short-circuited Mo(110)/Hf0.5Zr0.5O2(001)/Mo(110) capacitor with a polar Pca2_1 film, 8 cation planes thick, ordered alloy, bcc Mo strained to fit the film, abrupt single-domain model, polarization relative to cubic fluorite, Pt replacing the metal in the top electrode's first plane, P pointing toward the top interface by TASK on r²SCAN+rVV10 geometries (remark: not checked against measurements; an electrode reconstructed) -> shift of the top interface's electron barrier from the unmodified interface's 1.87 eV